Calculated properties

According to HSE06, a vacancy of Zr in monoclinic ZrO2 (space group P21/c) (charge -1, spin 1/2, about C1 symmetry, nucleus: Zr with 7 O at 2.03 to 2.29 Å, 3.13 Å from the atom with the most spin) (remark: the state is in doubt) has a ⁹¹Zr quadrupole coupling constant CQ of 21.5 MHz, a quadrupolar asymmetry parameter ηQ of 0.87, a net spin within the atom's Voronoi cell of 0.001 electrons and a s-orbital spin population in the atom's PAW sphere of -0.001 electrons.